DFT-PBEsol run on Ga8S8TeSe3 in Pmm2, No. 25 finished: formation energy = -0.62 eV per atom
DFT-PBEsol run on La2MnIr3P4 in P-4m2, No. 115, neutral missing P atom (site 1 of 3), 30-atom cell, chemical potentials of the pure elements (remark: doubtful: the cells may be in different spin or electronic states, so their differences needn't come from the stated change) finished: formation enthalpy = 2.23 eV
DFT-r2SCAN run on La3Ni2N3Sb2 in I4/mmm, No. 139 finished: calculated Eg = 0.00 eV
DFT-r2SCAN run on Zr2Ti2Cr3N7 in R3m, No. 160 finished: formation energy = -1.40 eV per atom
DFT-PBEsol run on TaMo3W4B4 in Amm2 finished: density of states within about 0.4 eV of the Fermi energy = 0.531 states/eV per atom
HSE03 run on Ba2TiSnO6 in Fm-3m, No. 225, substitutional N on the O site, 1 in every 24 substituted (remark: doubtful: the run may have ended in a false, metastable or unconverged electronic or spin state) finished: calculated largest spacing between adjacent energy levels near the Fermi level = 2.723 eV, calculated energy of the lowest unoccupied state relative to the highest occupied state = 0.000 eV
DFT-r2SCAN run on Y6MgZn3Ga2 in Cm, No. 8 finished: polycrystalline transverse sound velocity = 2.663 km s⁻¹, Debye characteristic temperature from elastic data = 308.3 K
r2SCAN+SOC run on Sc2PtSn in P21/m, No. 11 (remark: doubtful: it includes the strain energy of another functional's geometry) finished: formation energy = -1.05 eV per atom
DFT-HSE06 run on Pt8Pd in I4/mmm finished: calculated Eg = 0.00 eV
PET-OMat-S (machine-learned potential) run on Y5W2S12 in C2/m, No. 12 finished: formation energy = -1.52 eV per atom
DFT-PBEsol run on Ba3SrO3 in R3m, No. 160 finished: bulk elastic modulus = 37 GPa
rSCAN run on AlGaN2 in P3m1, (11-20) surface, 7.9 Å film finished: E_vac − E_VBM = 5.93 eV
DFT-r2SCAN run on LaRhSn5 in P4/mmm, No. 123 (remark: doubtful: the cell's symmetry or starting geometry may have kept it from a lower structure) finished: lattice parameter a = 4.710 angstrom, unit cell dimension c = 7.822 angstrom
MS-PBEl run on YPt2Cu in I4/mmm, (100) surface, 10.2 Å film finished: electron work function = 3.63 eV
TM run on Ti2Ge (0 0 1) surface in I4/mmm, No. 139, 7.1 Å thin film finished: calculated Eg = 0.00 eV
DFT-PBEsol run on TiFe4Zn in F-43m, No. 216 (remark: doubtful) finished: density of states within about 0.4 eV of the Fermi energy = 0.794 states/eV per atom, spin polarization ratio near the Fermi energy = 3.82 %, maximum atom-resolved spin moment = 1.592 Bohr magnetons
DFT-HSE06 run on Nb3Se4 (0001) surface in P63/m, No. 176, 8.6 Å thin film finished: calculated Eg = 0.00 eV; vs measured: bulk Nb3Se4 (Nb3Te4 type, P63/m): band gap = 0 eV (a metal, no gap)
DFT-HSE06 run on Bi2LaAlO6 in R3, No. 146 finished: calculated Eg = 4.03 eV
DFT (LDA) run on TiNi2Si6 in P-3m1, No. 164, substitutional Hf on the Ti site, 1 in every 4 substituted finished: density of states within about 0.4 eV of the Fermi energy = 0.395 states/eV per atom
DFT-PBEsol run on Ba3IrO6 (0 1 0) surface in C2/m, No. 12, 9.0 Å thin film (remark: not the ground state; doubtful: the cell isn't fully relaxed) finished: calculated Eg = 0.00 eV
DFT (LDA) run on ScHfIrCu in F-43m, No. 216, substitutional Mo on the Hf site, 1 in every 8 substituted finished: density of states within about 0.4 eV of the Fermi energy = 0.697 states/eV per atom
DFT-r2SCAN run on LaTl5Te4 (1 1 0) surface in C2/m, No. 12, 8.9 Å thin film finished: surface formation energy = 0.30 J/m²
GAM run on pyrite-type plumbic oxide in Pa-3, No. 205, substitutional Bi on the Pb site, 1 in every 16 substituted (remark: doubtful) finished: ΔE_sub = -1.08 eV
DFT-HSE06 run on La3Ir7Pd2 in C2/m, No. 12, substitutional Pt on the Ir site (6-fold site), 1 in every 21 substituted finished: density of states within about 0.4 eV of the Fermi energy = 0.534 states/eV per atom
BEEF-vdW run on CrFeIr6 in Pmma, No. 51 (remark: not the ground state) finished: density of states within about 0.4 eV of the Fermi energy = 0.975 states/eV per atom, spin polarization ratio near the Fermi energy = 18.49 %, maximum atom-resolved spin moment = 2.793 Bohr magnetons
DFT-r2SCAN run on NbRu6Al5 in C2/m, No. 12, substitutional Sn on the Al site (site 3 of 3), 1 in every 10 substituted finished: density of states within about 0.4 eV of the Fermi energy = 0.566 states/eV per atom
DFT-r2SCAN run on spinel cadmium indium selenide, neutral missing Cd atom, 28-atom host supercell finished: average outward displacement of the defect's nearest neighbors = -0.080 angstrom, maximum host-atom displacement = 0.092 angstrom
DFT-r2SCAN run on La3Ag2Zn (1 1 0) surface in P4/mmm, No. 123, 10.6 Å thin film finished: electron work function = 2.87 eV
HISS run on TaPd3 (0 0 1) surface in P21/m, No. 11, 9.0 Å thin film (remark: doubtful: it includes the strain energy of another functional's geometry) finished: surface formation energy = 2.02 J/m²
DFT-PBEsol run on ZrPdAg (1 1 0) surface in I4mm, No. 107, 12.3 Å thin film finished: surface formation energy = 1.56 J/m²
DFT-PBEsol run on TiRhP in F-43m, No. 216 finished: calculated Eg = 0.82 eV
SCAN+rVV10 run on MgAsSe3 in R-3, No. 148 (remark: doubtful: it includes the strain energy of another functional's geometry) finished: formation energy = -0.59 eV per atom